First-principles data

Formula, Space group, Theory, Result
Cu2TeI3Br3, P1, r2SCAN+rVV10, formation energy -0.48 eV atom⁻¹
Sc₃InB₄, "Pmmm, no. 47", DFT-r2SCAN, mean atomic volume 12.9 Å³ per atom